Computed values

1. OH-terminated α-cristobalite SiO2(101), 4.9 single SiOH/nm², reaction O-Co(acac)2* + H2O → O-Co(OH)(acac)* + Hacac (co-reactant's ligand exchange; following O-H* + Co(acac)3 → O-Co(acac)2* + Hacac; the grafted Co is bonded to one O and one OH of the surface), 1.63 nm² cell: HSE06-D3(BJ)//r2SCAN+rVV10 (remark: r2SCAN+rVV10 missed its lab check on barriers; a lower path may exist; a spin crossing wasn't calculated) activation energy with respect to the adsorbed reactant 1.04 eV, Ea,rev (from adsorbed products) 0.04 eV